Simulation summary

According to r2SCAN on HSE06 geometries, Y on Hf's site next to interstitial H in HfZrO4 (Pc) (polar orthorhombic phase, Hf and Zr in alternate (001) planes, charge -1, spin 1/2, about C1 symmetry, nucleus: O with 2 Zr at 2.11 to 2.30 Å and 2 Hf at 2.13 to 2.20 Å, 2.3 Å from the atom with the most spin) (remark: this charge is never the stable one) has a nuclear quadrupole coupling constant of ¹⁷O of -1.15 MHz and a site spin magnetisation (Voronoi-cell integration) of 0.032 electrons.
According to r2SCAN on HSE06 geometries, the complex formed by a N substitutional on O and a Si substitutional on Al in theta-Al2O3 (charge +1, spin 1/2, on the Al site with 4 O at a mean 1.77 Å and the O site with 3 Al at a mean 1.79 Å, about C1 symmetry, nucleus: O with 1 Si at 1.64 Å and 2 Al at 1.97 to 1.98 Å, 2.69 Å from the atom with the most spin) (remark: the sign means little, as η is near 1) has a nuclear quadrupole coupling constant of ¹⁷O of -3.76 MHz.
According to DD-PBE0 on HSE06 geometries, F on O's site next to Fe on Ga's site in β-Ga2O3 (C2/m) (charge 0, spin 2, on the O site with 3 Ga at a mean 1.91 Å and the Ga site with 6 O at a mean 2.00 Å, about C1 symmetry, nucleus: O with 3 Ga at 1.86 to 2.01 Å and 1 Fe at 2.19 Å, 2.19 Å from the atom with the most spin, mean of 2 alike) (remark: the sign means little, as η is near 1) has a nuclear quadrupole coupling constant of ¹⁷O of -3.12 MHz.
According to r2SCAN on HSE06 geometries, the complex formed by a Sn substitutional on Hf and interstitial N in monoclinic HfO2 (P21/c) (charge 0, spin 1/2, about C1 symmetry, nucleus: O with 1 N at 1.32 Å and 2 Hf at 2.15 to 2.48 Å, part of the defect, 1.32 Å from the atom with the most spin) has a nuclear quadrupole coupling constant of ¹⁷O of -9.96 MHz and a site spin magnetisation (Voronoi-cell integration) of 0.353 electrons.
At the r2SCAN on HSE06 geometries level, a vacancy of O next to a vacancy of Y in cubic Y2O3 (Ia-3) (charge -2, spin 1/2, on the Y site with 6 O at a mean 2.28 Å, about C1 symmetry, nucleus: O with 4 Y at 2.25 to 2.30 Å, 6.26 Å from the atom with the most spin) shows a nuclear quadrupole coupling constant of ¹⁷O of -0.88 MHz and a site spin magnetisation (Voronoi-cell integration) of 0.012 electrons.
According to r2SCAN on HSE06 geometries, an Al substitutional on Si in zircon-type ZrSiO4 (charge 0, spin 1/2, about Cs symmetry, nucleus: O with 1 Si at 1.63 Å and 2 Zr at 2.13 to 2.31 Å, 2.8 Å from the atom with the most spin, mean of 2 alike) (remark: a lower, rearranged state exists) has a nuclear quadrupole coupling constant of ¹⁷O of 2.50 MHz and a site spin magnetisation (Voronoi-cell integration) of 0.038 electrons.
At the r2SCAN on HSE06 geometries level, a Rh substitutional on Ti in rutile TiO2 (P42/mnm) (charge +1, spin 1, about Cs symmetry, nucleus: O with 1 Rh at 1.96 Å and 2 Ti at 1.96 to 2.00 Å, 1.96 Å from the atom with the most spin, mean of 4 alike) shows a nuclear quadrupole coupling constant of ¹⁷O of -4.91 MHz and a site spin magnetisation (Voronoi-cell integration) of 0.090 electrons.
At the r2SCAN on HSE06 geometries level, an Ir substitutional on Ti in tetragonal SrTiO3 (I4/mcm) (charge +2, spin 3/2, about C1 symmetry, nucleus: O with 2 Ti at 1.87 to 2.05 Å and 2 Sr at 2.67 to 2.69 Å, 4.28 Å from the atom with the most spin, mean of 2 alike) (remark: some of the distortion may be the host's own) shows a nuclear quadrupole coupling constant of ¹⁷O of -0.82 MHz and a site spin magnetisation (Voronoi-cell integration) of 0.012 electrons.
According to DD-PBE0 on HSE06 geometries, the complex formed by a Si-on-Hf antisite and interstitial H in zircon-type HfSiO4 (charge 0, spin 1/2, about C1 symmetry, nucleus: O with 1 Si at 1.61 Å and 1 Hf at 2.15 Å, 2.54 Å from the atom with the most spin) (remark: this charge is never the stable one; the sign means little, as η is near 1) has a nuclear quadrupole coupling constant of ¹⁷O of -2.39 MHz.
According to r2SCAN on HSE06 geometries, the complex formed by a N substitutional on O and a Zn substitutional on Sn in rutile SnO2 (charge -2, spin 1/2, about C2v symmetry, nucleus: O with 3 Sn at 2.02 to 2.10 Å, 2.7 Å from the atom with the most spin) has a nuclear quadrupole coupling constant of ¹⁷O of 5.79 MHz and a site spin magnetisation (Voronoi-cell integration) of 0.000 electrons.
According to r2SCAN on HSE06 geometries, the complex formed by a F substitutional on O and an Y substitutional on Ge in alpha-quartz GeO2 (charge +1, spin 1/2, about C1 symmetry, nucleus: O with 1 Ge at 1.71 Å and 1 Y at 2.05 Å, 2.85 Å from the atom with the most spin) has a nuclear quadrupole coupling constant of ¹⁷O of -5.37 MHz and a site spin magnetisation (Voronoi-cell integration) of 0.061 electrons.
At the r2SCAN on HSE06 geometries level, a Hf substitutional on Mg in periclase (MgO) (charge +1, spin 1/2, about D4h symmetry, nucleus: O with 1 Hf at 2.08 Å and 5 Mg at 2.14 to 2.17 Å, 2.08 Å from the atom with the most spin, mean of 2 alike) shows a nuclear quadrupole coupling constant of ¹⁷O of 0.79 MHz and a site spin magnetisation (Voronoi-cell integration) of 0.005 electrons.
At the r2SCAN on HSE06 geometries level, the complex formed by a N substitutional on O and a Si substitutional on Zr in monoclinic ZrO2 (P21/c) (charge +2, spin 1/2, on the O site with 3 Zr at a mean 2.09 Å, about C1 symmetry, nucleus: O with 3 Zr at 2.05 to 2.13 Å, 2.66 Å from the atom with the most spin) shows a nuclear quadrupole coupling constant of ¹⁷O of -0.93 MHz and a site spin magnetisation (Voronoi-cell integration) of 0.021 electrons.
At the r2SCAN on HSE06 geometries level, the complex formed by an In substitutional on Zn and a N substitutional on O in wurtzite ZnO (charge +1, spin 1/2, about C1 symmetry, nucleus: O with 4 Zn at 1.96 to 2.05 Å, 3.19 Å from the atom with the most spin) shows a nuclear quadrupole coupling constant of ¹⁷O of -0.82 MHz and a site spin magnetisation (Voronoi-cell integration) of 0.049 electrons.
At the r2SCAN on HSE06 geometries level, Al on In's site next to N on O's site in bixbyite In2O3 (Ia-3) (charge 0, spin 1/2, on the In site with 6 O at a mean 2.18 Å, about C1 symmetry, nucleus: O with 4 In at 2.16 to 2.21 Å, 2.86 Å from the atom with the most spin) shows a nuclear quadrupole coupling constant of ¹⁷O of 0.92 MHz and a site spin magnetisation (Voronoi-cell integration) of 0.038 electrons.
At the r2SCAN on HSE06 geometries level, the complex formed by a Si substitutional on La and a Zr substitutional on La in hexagonal La2O3 (charge +1, spin 1/2, about Cs symmetry, nucleus: O with 5 La at 2.45 to 2.89 Å, 3.31 Å from the atom with the most spin, mean of 2 alike) (remark: this charge is never the stable one) shows a nuclear quadrupole coupling constant of ¹⁷O of 0.84 MHz and a site spin magnetisation (Voronoi-cell integration) of 0.016 electrons.